DFT results

According to r2SCAN with HSE06 band edges, N on S's site in sulvanite-type Cu3TaS4 (space group P-43m) (remark: further charges may be stable) has a unpaired electrons (charge 0) of 1 and a unpaired electrons (charge -1) of 0.00.

At the r2SCAN with HSE06 band edges level, a vacancy on the Bi sublattice in KBi2CuS4 (space group Cmc21, no. 36) (4a (0, 0.35, 0.21)) (remark: further charges may be stable) shows a unpaired electrons (charge +1) of 0.00, a unpaired electrons (charge -2) of 1 and a unpaired electrons (charge -3) of 0.00.

At the r2SCAN+rVV10 with HSE06 band edges level, a vacancy on the Sn sublattice in Ag2HgSnTe3S (space group Cm, no. 8) shows a unpaired electrons (charge +2) of 0.00, a unpaired electrons (charge +1) of 1, a unpaired electrons (charge 0) of 0.00 and a unpaired electrons (charge -2) of 0.00.

At the r2SCAN with HSE06 band edges level, a C atom occupying an O lattice site in CuNbO3 (space group P21/c, no. 14) (on the 4e position, fractional coordinates 0.05, 0.06, 0.81) shows a unpaired electrons (charge +2) of 0.00, a unpaired electrons (charge 0) of 0.00, a unpaired electrons (charge -1) of 1 and a unpaired electrons (charge -2) of 0.00.